Computed values

PBEsol gives TiSnGe2O8 [Cmmm, no. 65] a density of 5.874 g/cm³, a mean distance to the nearest neighbour of 1.922 Å, a lattice constant a of 6.427 Å, a lattice constant b of 6.487 Å, a lattice constant c of 5.964 Å and a mean distance from the Ti site to its 6 nearest neighbours of 1.955 Å.
PBE gives Nb3N5 [Cmcm, no. 63] (uniaxial strain ε = +1.2% along [100]) a hole mass (harmonic mean over directions) of 0.587 m_e, an energy relative to the unstrained cell of 1.203 meV/atom and a uniaxial stress, positive in tension of 2.580 GPa.
PBEsol gives CdZnSeTe [P3m1, no. 156] (+1.6% strain along [11-20], no Poisson relaxation) a theoretical band gap of 0.60 eV.
optB88-vdW gives Cu2MnSn [Cmcm, no. 63] ((100) plane strained biaxially by -2.25%, remaining dimensions unchanged) a density of states within about 0.2 eV of the Fermi level of 0.508 states/eV per atom, a spin polarisation near the Fermi level of -24.71 % and a largest spin moment on one atom of 3.270 μB. Experimentally, unstrained Cu2MnSn (Heusler, Fm-3m) has an ordered moment of 4.1 μB (for Mn).
PBE gives NaLaHf2O6 [I-42m, no. 121] (remark: doubtful: it includes the strain energy of another functional's geometry) an energy of formation of -3.30 eV/atom.
MACE-MPA-0+D3(BJ) (machine-learned potential) gives In3GaAl2N6 [P3m1, no. 156] a shear modulus (Hill average) of 59.36 GPa, a Young's modulus (Hill average) of 156.3 GPa, an elastic constant C11 of 228.6 GPa, an elastic constant C12 of 99.56 GPa, an elastic constant C13 of 84.86 GPa and an elastic constant C33 of 284.3 GPa.
PBE predicts that Al6P2As3Sb [Cm] has a theoretical band gap of 0.84 eV.
PET-OMat-S (machine-learned potential) gives Ta3Nb3Sn2 [Pmm2, no. 25] (+2% strain along [100], no Poisson relaxation) an energy relative to the unstrained cell of 5.613 meV/atom and a uniaxial stress, positive in tension of 4.520 GPa.
EAM (force field) gives Co2Cu [I4/mcm, no. 140] a volume of 12.1 Å³/atom.
PBEsol predicts that thortveitite (Sc2Si2O7) [C2/m] (-3% biaxial strain in the (001) plane) has a mean electron mass of 2.00 m_e.
PBE gives a sheet of Pb2SSe (+1% uniaxial strain in its plane, at right angles to a shortest lattice vector) a transverse strain in the plane of -0.418 %.
WC predicts that Hf2TiC3 [P-3m1, no. 164] has a density of states within about 0.2 eV of the Fermi level of 0.146 states/eV per atom.
WC gives CaPb3S2Se2 [R-3m, no. 166] a mean electron mass of 0.17 m_e.
PBEsol gives Hf3Zr2N5 [R-3m, no. 166] (under an applied pressure of 8 GPa) a density of states within about 0.2 eV of the Fermi level of 0.313 states/eV per atom.
PBEsol gives SrAl2ZrO6 [R32, no. 155] a volume of 10.2 Å³/atom.
HSE06 gives fluorite-type tin(IV) oxide a theoretical band gap of 1.61 eV. As measured, SnO2 (tetragonal) has a band gap of 3.6 eV (bulk value).
r²SCAN gives HfAg [P4/nmm] a lowest optical phonon at the zone centre (negative if imaginary) of 119.1 cm⁻¹.
PBE+U predicts that K4SbNiO5 [Cm, no. 8] has a lattice constant a of 10.33 Å, a lattice constant b of 6.530 Å, a lattice constant c of 7.645 Å and a β of the conventional cell of 100.0 °.
PBE+D3(BJ) gives TaW3S6Te2 [P-6m2, no. 187] a lattice constant a of 3.262 Å, a lattice constant c of 25.01 Å, a density of 8.504 g/cm³, a mean distance to the nearest neighbour of 2.505 Å, a shortest distance from S to its first shell of neighbours of 2.431 Å and a longest distance from S to its first shell of neighbours of 2.458 Å.
SevenNet-l3i5 (machine-learned potential) gives LaPb2NbO6 [Pmm2, no. 25] an energy of formation of -2.16 eV/atom.
LDA predicts that In8SeS4Te3 [Cmm2, no. 35] (+1.5% strain along [001], no Poisson relaxation) has a theoretical band gap of 0.00 eV.
bond-order (force field) predicts that wurtzite cadmium(II) selenide [P6_3mc, no. 186] (uniaxial strain ε = +1.5% along [0001]) (remark: without LO-TO splitting) has a top optical phonon of 226 cm-1.
PBEsol predicts that sodium cobalt oxide [Pmmn, no. 59] has a density of 4.948 g/cm³, a mean distance to the nearest neighbour of 1.956 Å, a lattice constant a of 2.828 Å, a lattice constant b of 4.313 Å, a lattice constant c of 6.268 Å and a shortest distance from Co to another atom of 1.866 Å.
MACE-MPA-0 (machine-learned potential) predicts that Au4SrP2 [R-3m, no. 166] has an elastic constant C44 of 11.13 GPa, a Poisson's ratio (Hill average) of 0.434, a longitudinal speed of sound in a polycrystal of 2.712 km/s, a transverse speed of sound in a polycrystal of 0.923 km/s and an elastic Debye temperature of 114.3 K.